First-principles data

TcMoTi(021) (Cmcm)
functional: r2SCAN+rVV10
work function: 3.70 eV

Pt2ScSi(132) (Cmcm)
functional: r2SCAN+rVV10
work function: 4.16 eV

NiTa2Ge(11-2) (P2_1/m), spin-unpolarized
functional: r2SCAN
work function: 4.54 eV

YHf3N4 (P63/mmc), (10-10) surface
functional: r2SCAN
work function: 2.96 eV